[r²SCAN+rVV10] InGa3As4 (space group P-43m): shear elastic modulus = 41 GPa, elastic modulus (E) = 103 GPa
[DFT (r2SCAN)] tetragonal TaFePt₂ (space group I4/mmm): shear elastic modulus = 118 GPa, elastic modulus (E) = 306 GPa
[DFT (r2SCAN)] hexagonal Hf₃₆SnSi₁₇C₁₈ (space group P6̄m2): shear elastic modulus = 114 GPa, elastic modulus (E) = 280 GPa
[DFT (r2SCAN)] Ba3Ti2O6 (space group I4/mmm): shear elastic modulus = 59 GPa, elastic modulus (E) = 150 GPa
[DFT (r2SCAN)] trigonal Sr₅Ta₄O₁₅ (space group P3̄c1): shear elastic modulus = 73 GPa, elastic modulus (E) = 186 GPa
[DFT (r2SCAN)] hexagonal Ti₂CdC (space group P6₃/mmc): shear elastic modulus = 69 GPa, elastic modulus (E) = 174 GPa
[DFT (r2SCAN)] orthorhombic CaAuCd (space group Pnma): shear elastic modulus = 23 GPa, elastic modulus (E) = 60 GPa
[DFT (r2SCAN)] monoclinic Ba₁₅CaO₄F₂₄ (space group Cm): shear elastic modulus = 21 GPa, elastic modulus (E) = 56 GPa